MgFe2O3, slab cut parallel to the (001) plane, thickness t ≈ 13 Å by PBE+D2 → work function 3.2 eV